First-principles data

With RPBE//rev-vdW-DF2, we obtain for the elementary step CH₃C(CH₂)NH₂* → CH₂C(CH₂)NH₂* + H* on the Al/Cu-terminated η2-CuAl(001) surface, with cell axes ordered b < c < a (remark: not checked against measurements) a reaction energy (each species adsorbed separately) of 0.22 eV. Calculations on the reaction Ni(iPr-dad)* → Ni(CH3CH(CH2)NCHCHNCH(CH3)CH3)* + H* on Al-terminated NiAl(100) (iPr-dad: 1,4-diisopropyl-1,4-diazabutadiene) with r²SCAN+rVV10//rev-vdW-DF2 (remark: this method puts whole depositions too far uphill) yield a reaction energy (each species adsorbed separately) of -0.81 eV. Calculations on the reaction CHCHCHCHCHCHO* + O* → CHCHCCHCHCHO* + OH* on Rh(100) with rev-vdW-DF2 (remark: not checked against measurements) yield a reaction energy (each species adsorbed separately) of -0.20 eV. With r²SCAN+rVV10//rev-vdW-DF2, we obtain for the reaction Zr(MeCp)2* → Zr(cyclo[C(CH2)CHCHCHCH])(MeCp)* + H* on Si-terminated ZrSi2(021) (axes c < a < b) (remark: this method puts whole depositions too far uphill) a reaction energy (each species adsorbed separately) of -0.48 eV. With optB88-vdW//rev-vdW-DF2, we obtain for conversion of the ring substituent CH(CH₃)₂ to C(CH₃)₂ in adsorbed cyclo[C(CH(CH₃)₂)CHCHC(CH₃)(O)CHCH] by O*, with formation of OH*, on Ru(101̄1) (remark: not checked against measurements) a reaction energy (each species adsorbed separately) of 0.21 eV. With optB88-vdW//rev-vdW-DF2, we obtain for the reaction cyclo[C(CHC)CCHCHCH]* → cyclo[C(CH)CCHCHCH]* + C* on Al-terminated Ni2Al3(10-11) (remark: not checked against measurements) a reaction energy (each species adsorbed separately) of -0.22 eV. With optB88-vdW//rev-vdW-DF2, we obtain for the SiH₃Cl* → SiH₂Cl* + H* step on Ni-terminated δ-Ni₂Si(100), indexed with b < a < c, at an Cl precoverage of 5.7 nm⁻² (1.05 nm² of surface per periodic cell) (remark: not checked against measurements; the layer rearranges into a higher form than its reference, and a lower one may exist) a reaction energy (each species adsorbed separately) of -0.24 eV. Calculations on CH₃NC(CH₃)NC* + O* → CH₂NC(CH₃)NC* + OH* on Co(0001) with r²SCAN+rVV10//rev-vdW-DF2 (remark: not checked against measurements) yield a reaction energy (each species adsorbed separately) of -0.11 eV. Calculations on the reaction SiH2Cl2 → SiH2Cl* + Cl* (dissociative adsorption) on clean Ta(110) (cell cross-section 1.23 nm² parallel to the surface) with RPBE//r²SCAN+rVV10 (remark: not checked against measurements) yield a reaction energy (from the separated reactants to the product, at the best site found) of -2.65 eV. With rev-vdW-DF2, we obtain for the dissociation of adsorbed H₂ into 2 adsorbed H on Al/Sc-terminated Al₃Sc(111) precovered with N(CH₃)₂ at 4.3 per nm² (1.16 nm² of surface per periodic cell) (remark: not checked against measurements) a reaction energy (each species adsorbed separately) of -0.28 eV. With r²SCAN+rVV10, we obtain for the etch step *Al + *NH2 + HCl(g) → *Al-Cl + NH3(g) (HCl turning NH2 into NH3; once the site has reacted with 1 HCl) on NH₂- and H-covered (101̄0) face of AlN (one NH₂ on each topmost aluminum, one H on each topmost nitrogen) (computational cell spanning 0.93 nm² in the surface plane) (remark: not checked against measurements; includes the relief of any strain from the step before) a reaction energy (from the separated reactants to the separated products) of 0.71 eV and a reaction energy (from the separated reactants to the adsorbed products, before desorption) of 2.67 eV. Calculations on the reaction Br* + H* → HBr(g) (recombinative desorption) at two neighbouring top atoms (Si-Br and Si-H) on otherwise H-covered Si(111) (1.15 nm² cell) with rev-vdW-DF2//r²SCAN+rVV10 (remark: not checked against measurements) yield a reaction energy (to the separated products) of 3.28 eV, a reaction energy (to the adsorbed products, before desorption) of 3.05 eV and a desorption energy of the gaseous product of 0.23 eV.